Ni$_3$O$_4$ (No. 74) was studied in r2SCAN+U, where its maximum local magnetic moment equals 1.72 μB, its magnetisation μ$_{0M}$ equals 0.00 T and its abs((N_↑ − N_↓)/(N_↑ + N_↓)) at E$_F$ equals 100 %.